With r²SCAN, we obtain for orthorhombic B₄Mo₂V (space group Immm) a bulk modulus B of 306 GPa. Calculations on monoclinic Y₂GeO₅ (yttrium oxyorthogermanate) (space group C2/c) with r²SCAN yield a bulk modulus B of 79.4 GPa. With r²SCAN, we obtain for monoclinic Bi₄O₉Zn (space group P2/c) a bulk modulus B of 83.8 GPa. Calculations on triclinic NaSCN·2H₂O (space group P1̄) with r²SCAN+rVV10 yield a bulk modulus B of 18.6 GPa. With r²SCAN+rVV10, we obtain for triclinic AlInSe₂Te₂Zn (space group P1) a bulk modulus B of 38.1 GPa. With r²SCAN+rVV10, we obtain for orthorhombic Ba₂SiS₄ (barium thiosilicate) (space group Pnma) a bulk modulus B of 40.9 GPa. With r²SCAN, we obtain for orthorhombic Ag₃La₄Sc (space group Pmmm) a bulk modulus B of 47.8 GPa. With r²SCAN+rVV10, we obtain for tetragonal AgSe₄SiSn (space group I4̄) a bulk modulus B of 27.1 GPa.